DFT results

r2SCAN+rVV10 run on dried amorphous SiO2, with strained, exposed Si and 1.4 free OH per nm², C atom (bonded to 3 H and C; one of 3 alike) of intact adsorbed (2,4-dimethylpentadienyl)(ethylcyclopentadienyl)ruthenium, coverage 0.69 per nm² (remark: one small patch, and a learned potential made the glass; the surface is metastable, as it has a lower form) finished: minimum bond distance r_min(C–H) = 1.09 Å, maximum C–H bond length = 1.10 Å, C–C bond length = 1.50 Å, height relative to the topmost heavy atom of the surface before adsorption = 0.4 Å
r2SCAN+rVV10 run on hydroxylated m-HfO2(001) at a bridging OH coverage of 7.6 nm⁻², C atom (in C6H17HfN2O; bonded to 3 H and N; one of 2 alike) of the adsorbed product of the step O-Hf(NEtMe)3* + H2O → O-Hf(NEtMe)2(OH)* + HNEtMe (earlier: Hf(NEtMe)4 binds at O-H and loses NEtMe as HNEtMe), 0.95 nm⁻² coverage (remark: the product may have lower forms) finished: minimum bond distance r_min(C–H) = 1.09 Å, maximum C–H bond length = 1.10 Å, bonded C–N distance = 1.45 Å, height relative to the topmost heavy atom of the surface before adsorption = 3.8 Å
r2SCAN+rVV10 run on clean Ru(0001) surface, C atom (in CH3; bonded to 3 H, and to 3 Ru of the surface) of reacted Hf(MeCp)2Me(OMe) (split into C13H17HfO (on Ru) and CH3 (on Ru)), 0.63 nm⁻² coverage (remark: other products may be lower) finished: minimum bond distance r_min(C–H) = 1.11 Å, maximum C–H bond length = 1.12 Å, smallest r(C–Ru) to a substrate atom = 2.22 Å, largest C(adsorbate)–Ru(surface) bond distance = 2.33 Å, height relative to the topmost heavy atom of the surface before adsorption = 1.7 Å
r2SCAN+rVV10 run on Si(100)-(2×1), with one OH and one H on each dimer, and every OH on the same side of the row, C atom (in C2H6Al; bonded to 3 H and Al; one of 2 alike) of reacted AlMe3 (split into C2H7AlO (with OH from the slab, on O) and CH3 (on Si)), coverage 0.85 per nm² (remark: other products may be lower) finished: minimum bond distance r_min(C–H) = 1.09 Å, maximum C–H bond length = 1.10 Å, bonded C–Al distance = 1.96 Å, height relative to the topmost heavy atom of the surface before adsorption = 2.7 Å